Computed values

reduced-density amorphous InGaZnO4 (ρ = 5.53 g cm⁻³), Zn atom (neighbours O at 1.92, 1.96 and 2.15 Å; H at 1.61 Å; nearest metal Zn at 2.83 Å; 1.61 Å from the defect) at interstitial H (charge -1; as H on metal; nearest metals Zn at 1.6 Å, Zn at 1.7 Å, Zn at 2.9 Å, Zn at 3.1 Å and In at 3.3 Å); LAK ΔSCF on r2SCAN geometries (remark: not checked against measurements; a learned potential made the glass; usually not the lowest form at this charge; without the cell's charged background, about 0.2 eV higher per unit of positive charge); Zn 2p XPS binding energy shift vs. the mean over Zn atoms in the defect-free film: -0.41 eV